First-principles data

When a (010)-oriented film of AlCu (approximately 8 Å thick, indexed in the unit cell of the ordered structure) is calculated with PBEsol, the work function is 4.66 eV.

When the (100) surface of orthorhombic HfTi₂N₂ [Immm, No. 71] (4.6 Å slab) is calculated with PBEsol, the work function is 3.33 eV.